Computed values

monoclinic β-Ga2O3 (C2/m) with 8.33% of the Ga atoms replaced by Ta (3.2×10²¹ cm⁻³), periodic array of neutral dopants, site beside 6 O, at the undoped r2SCAN lattice, no spin-orbit coupling
functional: HSE06 on r2SCAN geometries
remark: this method missed its lab check; dopant states pin the Fermi level, so the carrier count is an estimate
rigid-band optical effective mass of the undoped host along the a axis at the same electron density: 0.517 mₑ
m*_opt along b (rigid-band model of the undoped host at the same electron density): 0.490 mₑ
conductivity effective mass normal to a and b for the undoped host with rigid bands filled to the same electron concentration: 0.490 mₑ

monoclinic β-Ga2O3 (C2/m) with 8.33% of the Ga atoms replaced by Sn (3.2×10²¹ cm⁻³), periodic array of neutral dopants, site beside 6 O, at the undoped r2SCAN lattice, site symmetry m, no spin-orbit coupling
functional: HSE06 on r2SCAN geometries
remark: this method missed its lab check
rigid-band optical effective mass of the undoped host along the a axis at the same electron density: 0.591 mₑ
m*_opt along b (rigid-band model of the undoped host at the same electron density): 0.556 mₑ
conductivity effective mass normal to a and b for the undoped host with rigid bands filled to the same electron concentration: 0.546 mₑ

β-Ga2O3 (C2/m) with W on 2.5% of the Ga sites (9.5×10²⁰ cm⁻³), periodic array of neutral dopants, site beside 6 O, at the undoped r2SCAN lattice, no spin-orbit coupling
functional: r²SCAN
remark: the same calculation in HSE06 missed its lab check; dopant states pin the Fermi level, so the carrier count is an estimate
rigid-band optical effective mass of the undoped host along the a axis at the same electron density: 0.325 mₑ
m*_opt along b (rigid-band model of the undoped host at the same electron density): 0.324 mₑ
conductivity effective mass normal to a and b for the undoped host with rigid bands filled to the same electron concentration: 0.312 mₑ

β-Ga2O3 (C2/m) with Ta on 4.17% of the Ga sites (1.6×10²¹ cm⁻³), periodic array of neutral dopants, site beside 6 O, at the undoped r2SCAN lattice, no spin-orbit coupling
functional: TASK on r2SCAN geometries
remark: the same calculation in HSE06 missed its lab check; dopant states pin the Fermi level, so the carrier count is an estimate
rigid-band optical effective mass of the undoped host along the a axis at the same electron density: 0.478 mₑ
m*_opt along b (rigid-band model of the undoped host at the same electron density): 0.452 mₑ
conductivity effective mass normal to a and b for the undoped host with rigid bands filled to the same electron concentration: 0.447 mₑ

monoclinic β-Ga2O3 (C2/m) with 2.78% of the O atoms replaced by Br (1.6×10²¹ cm⁻³), periodic array of neutral dopants, site beside 3 Ga (1 of them tetrahedral), at the undoped r2SCAN lattice, no spin-orbit coupling
functional: TASK on r2SCAN geometries
remark: the same calculation in HSE06 missed its lab check; forms that distort the whole host were lower
rigid-band optical effective mass of the undoped host along the a axis at the same electron density: 0.517 mₑ
m*_opt along b (rigid-band model of the undoped host at the same electron density): 0.482 mₑ
conductivity effective mass normal to a and b for the undoped host with rigid bands filled to the same electron concentration: 0.480 mₑ

β-Ga2O3 (C2/m) with Ce on 4.17% of the Ga sites (1.6×10²¹ cm⁻³), periodic array of neutral dopants, site beside 6 O, at the undoped r2SCAN lattice, site symmetry m, no spin-orbit coupling
functional: TASK on r2SCAN geometries
remark: the same calculation in HSE06 missed its lab check; dopant states pin the Fermi level, so the carrier count is an estimate
rigid-band optical effective mass of the undoped host along the a axis at the same electron density: 0.351 mₑ
m*_opt along b (rigid-band model of the undoped host at the same electron density): 0.342 mₑ
conductivity effective mass normal to a and b for the undoped host with rigid bands filled to the same electron concentration: 0.331 mₑ

β-Ga2O3:Si (C2/m, [Si] = 6.3×10²⁰ cm⁻³, on 1.67% of Ga sites), periodic array of neutral dopants, site beside 4 O, at the undoped r2SCAN lattice, no spin-orbit coupling
functional: LAK on r2SCAN geometries
remark: the same calculation in HSE06 missed its lab check
rigid-band optical effective mass of the undoped host along the a axis at the same electron density: 0.400 mₑ
m*_opt along b (rigid-band model of the undoped host at the same electron density): 0.393 mₑ
conductivity effective mass normal to a and b for the undoped host with rigid bands filled to the same electron concentration: 0.386 mₑ

β-Ga2O3 (C2/m) with Ge on 4.17% of the Ga sites (1.6×10²¹ cm⁻³), periodic array of neutral dopants, site beside 4 O, at the undoped r2SCAN lattice, site symmetry m, no spin-orbit coupling
functional: HSE06 on r2SCAN geometries
remark: this method missed its lab check; another form is close in energy, and other methods may prefer it
rigid-band optical effective mass of the undoped host along the a axis at the same electron density: 0.482 mₑ
m*_opt along b (rigid-band model of the undoped host at the same electron density): 0.460 mₑ
conductivity effective mass normal to a and b for the undoped host with rigid bands filled to the same electron concentration: 0.457 mₑ